Computed values

We ran r2SCAN+rVV10 on perovskite CaTiO3 with 2 K for Ca and 2 Ta for Ti in 8 formula units (one quasi-random cell, stress-free, space group Cc, pseudocubic axes a ≤ b ≤ c) (remark: not checked against measurements; the perovskite cell's tilts and polarity may come from its cation order) and found that its maximum angular distortion of the unit cell from 90° is 0.1 °.